[hybrid DFT (HSE06)] As vacancy near the heterointerface of In₀.₅Al₀.₅As grown pseudomorphically on In₀.₅Ga₀.₅As(001), distance into In₀.₅Ga₀.₅As from interface 2: 9.5 Å, first coordination shell of 2 Ga and 2 In (remark: one site in one model; one charge is only metastable; not converged with the cell's size; this method missed its lab check): (0/-1) charge transition level above the VBM of In₀.₅Al₀.₅As = 0.91 eV, depth of the (0/-1) level below the In₀.₅Al₀.₅As conduction band minimum = 0.43 eV, (-1/-2) charge transition level above the VBM of In₀.₅Ga₀.₅As = 1.16 eV, depth of the (-1/-2) level below the In₀.₅Ga₀.₅As conduction band minimum = -0.65 eV, (-1/-2) charge transition level above the VBM of In₀.₅Al₀.₅As = 1.38 eV, depth of the (-1/-2) level below the In₀.₅Al₀.₅As conduction band minimum = -0.05 eV